freestanding (111)-oriented Hf$_{0.5}$Zr$_{0.5}$O$_2$ thin film 5 cation layers thick, cut from the ferroelectric orthorhombic Pca2_1 phase, c-axis polarization, alternating hafnium and zirconium planes, uptake of 4 H$_2$O per face, negative face gaining 1 H⁺ from the positive face, both per 45 Å² cell by LDA on r²SCAN+rVV10 geometries (remark: not checked against measurements; some molecules are loosely bound and turn easily; sensitive to the arrangement of H) => vacuum level offset ΔE$_{vac}$ (positive polar face minus negative polar face) 0.96 eV
freestanding (101)-oriented ZrO$_2$ thin film 8 cation layers thick, cut from the ferroelectric orthorhombic Pca2_1 phase, polar axis along c, uptake of 1 HCl per face per 37 Å² cell, face polarity as cut by LDA on r²SCAN+rVV10 geometries (remark: not checked against measurements; the film left that phase as it relaxed, and what it became depends on the search; sensitive to the arrangement of H) => vacuum level offset ΔE$_{vac}$ (positive polar face minus negative polar face) 0.07 eV
freestanding ZnO thin film with (0001) orientation and 10 cation layers derived from the wurtzite structure (P63mc), 2×2 supercell, 2 F⁻ adsorbed on the positive surface and as many H⁺ on the negative surface per 36 Å² cell by r²SCAN on r²SCAN+rVV10 geometries (remark: not checked against measurements; sensitive to the arrangement of H) => vacuum level offset ΔE$_{vac}$ (positive polar face minus negative polar face) 2.50 eV
freestanding GaN thin film with (0001) orientation and 6 cation layers derived from the wurtzite structure (P63mc), 2×2 supercell, 4 NH$_2$⁻ adsorbed on the positive surface and as many H⁺ on the negative surface per 35 Å² cell by LDA on r²SCAN+rVV10 geometries (remark: not checked against measurements; unsure, as the film's gap is nearly or fully closed in r2SCAN+rVV10; sensitive to the arrangement of H) => vacuum level offset ΔE$_{vac}$ (positive polar face minus negative polar face) 3.46 eV